Within DFT-r2SCAN, tetragonal Ta2Nb5W (I4/mmm) is found to have an average QTAIM charge of Ta of -0.08 e, an average QTAIM charge of Nb of 0.23 e and an average QTAIM charge of W of -1.00 e.